DFT results

When an O atom (bonded to 2 In and 1 Ga; 3.33 Å from the defect) at interstitial H (charge -1; as H on metal; nearest metals Zn at 1.6 Å, Zn at 1.7 Å, In at 3.2 Å, In at 3.2 Å and Ga at 3.3 Å) in amorphous InGaZnO4 is calculated with HSE06 on r²SCAN geometries (remark: such values missed their lab check; a learned potential made the glass; usually not the lowest form at this charge), the ¹⁷O NMR quadrupolar coupling parameter C_Q is 4.69 MHz.